{"compound": "Y2GaN3", "space_group": "P-3m1", "system": "at 10 GPa", "method": "DFT (PBEsol)", "elastic constant C33 [GPa]": 378.5, "elastic constant C44 [GPa]": 100.3}
{"compound": "Mo1 Re1 Se4", "space_group": "No. 187", "method": "PBE+D3(BJ)", "lattice constant a [Å]": 3.264, "lattice constant c [Å]": 12.63, "density [g/cm³]": 8.522, "mean distance to the nearest neighbour [Å]": 2.527}